HfZn₂Zr(110) slab (space group P4mm), t_film = 6.5 Å | MACE-MPA-0 (machine-learned potential) | surface energy per unit area 1.36 J/m²
CdZnTe2 (space group R3m), (11-20) surface, 6.6 Å film | SevenNet-l3i5+D3(BJ) (machine-learned potential) | surface energy per unit area 0.38 J/m²